Calculated properties

We ran r2SCAN on CoPt in I41/amd and found that its V_zz(Co) is 4.45 ×10²¹ V/m², its (V_xx − V_yy)/V_zz at the Co site is 0.00, its Co quadrupolar coupling constant C_Q (absolute value) is 45.2 MHz and its highest-frequency Co NQR line is 9.68 MHz.
When C₁₁H₁₁F₂NO₃ in P2₁ is calculated with r2SCAN+rVV10 shifted to the HSE06 gap, the long-wavelength index of refraction is 1.67, the electronic part of the relative permittivity (ε_el) is 2.78, the n(589 nm) is 1.70, the zero-frequency electronic birefringence Δn(0) is 0.155, the refractive-index anisotropy at 589 nm is 0.179 and the Abbe number is 29.
We ran r2SCAN+U on Ba3MnMo2O9 in C2 and found that its E_f is -2.6 eV/atom.
We ran r2SCAN+rVV10 on Ba₃NbP₃O in Pnma and found that its elastic stiffness constant C44 is 9.7 GPa, its elastic stiffness constant C55 is 17.3 GPa and its elastic stiffness constant C66 is 13.3 GPa.
We ran r2SCAN on U₄Ni₁₁Ga₂₀ in C2/m and found that its U spin moment magnitude (with SOC) is 2.00 μB.
When stannite Cu₂ZnGeSe₄ in I4̄2m is calculated with HSE06, the theoretical VBM–CBM gap is 0.8 eV. Measurements on Cu2ZnGeSe4 (tetragonal) find a band gap of 1.63 eV.
We ran r2SCAN on CaCuGa5 in P4/mmm and found that its E_f is -0.2 eV/atom.
We ran r2SCAN on LaYIr₂Ga₂ in P3̄m1 and found that its Fermi-level DOS projected onto La 5d orbitals (per eV per La atom) is 0.52, its Fermi-level DOS projected onto La 4f orbitals (per eV per La atom) is 0.089, its Fermi-level DOS projected onto Y 4d orbitals (per eV per Y atom) is 0.53, its Fermi-level DOS projected onto Ir 5d orbitals (per eV per Ir atom) is 0.43, its Fermi-level DOS projected onto Ga 4s orbitals (per eV per Ga atom) is 0.051 and its Fermi-level DOS projected onto Ga 4p orbitals (per eV per Ga atom) is 0.48.
We ran r2SCAN on CaWON₂ in P1 and found that its average electron effective mass is 2.00 m₀.
We ran r2SCAN+rVV10 on C₁₁H₁₉N₃O₆ in P1̄ and found that its number of 2p electrons per carbon atom in filled states is 2.7, its occupied C 2p band centre relative to the VBM is -4.97 eV, its number of 1s electrons per hydrogen atom in filled states is 0.6, its occupied H 1s band centre relative to the VBM is -5.71 eV, its number of 2p electrons per oxygen atom in filled states is 4.8 and its occupied O 2p band centre relative to the VBM is -2.72 eV.
When NaCuSe₃ in C2/c is calculated with r2SCAN, the mean Bader charge on sodium atoms is 0.88 e, the mean Bader charge on copper atoms is 0.44 e and the mean Bader charge on selenium atoms is -0.44 e.
When Ba2Mn(HPO4)2(H2PO4)2 in P21/c is calculated with r2SCAN+U, the elastic stiffness constant C11 is 108 GPa, the elastic stiffness constant C12 is 41.6 GPa, the elastic stiffness constant C13 is 54.0 GPa, the elastic stiffness constant C22 is 67.3 GPa, the elastic stiffness constant C23 is 48.3 GPa and the elastic stiffness constant C33 is 112 GPa.